{"formula": "BaZn", "sg": "Pm-3m", "xc": "PET-OMAD-S (machine-learned potential)", "remark": "without LO-TO splitting", "highest zone-center phonon [cm⁻¹]": 103}
{"formula": "hcp lutecium", "case": "pressure: 0.5 GPa", "xc": "PBEsol", "change in volume [%]": -0.948}
{"formula": "B6As", "sg": "R-3m", "observed": "thermal conductivity 1.2 W/(cm K) (boron carbide type, rhombohedral, 300 K, crystal orientation not reported), thermal conductivity 1.2 W/(cm K) (single crystal, 298 K)", "xc": "PET-OMat-S+D3(BJ) (machine-learned potential)", "mean lattice thermal conductivity at 300 K [W/(m K)]": 119.5, "lattice thermal conductivity across the c axis at 300 K [W/(m K)]": 127.3, "lattice thermal conductivity along the c axis at 300 K [W/(m K)]": 103.8, "mean lattice thermal conductivity at 300 K with a single isotope of each element [W/(m K)]": 128.7}
{"formula": "WMo3", "sg": "#123", "xc": "r2SCAN", "volume [Å³ per atom]": 16}
{"formula": "Mg3CdTe4", "sg": "#8", "xc": "PET-OMAD-S (machine-learned potential)", "transverse speed of sound in a polycrystal [km/s]": 1.647, "elastic Debye temperature [K]": 171.0}
{"formula": "B2 cobalt monoaluminide", "sg": "#221", "case": "+1.5% [110] uniaxial strain", "xc": "BLYP", "remark": "without LO-TO splitting", "highest zone-center phonon [cm⁻¹]": 299}
{"formula": "Hf2CuAl", "sg": "#139", "case": "in the Ti2CuAl lattice", "xc": "PBEsol", "resistivity times mean free path, ρλ (in the basal plane) [10⁻¹⁶ Ω m²]": 6.139, "resistivity times mean free path, ρλ (along c) [10⁻¹⁶ Ω m²]": 14.55}
{"formula": "NaN3", "sg": "R-3m", "case": "+1% uniaxial strain along [11-20]", "xc": "PBEsol", "remark": "doubtful: the cell may not be fully relaxed", "electron effective mass [electron masses]": 1.51}